Within DFT-r2SCAN, Li4RuSbO6 (C2) is found to have an E_above_hull of 28 meV/atom, a cohesive energy (E_coh) of 4.51 eV/atom, a crystallographic density Dx of 5.08 g cm⁻³ and a DFT+SOC formation energy of -1.822 eV/atom. Within r2SCAN+U, Fe2O(CO3)2 (P21/c) is found to have an average Bader volume per Fe atom of 9.9 Å3, an average Bader volume per C atom of 3.3 Å3 and an average Bader volume per O atom of 17.4 Å3.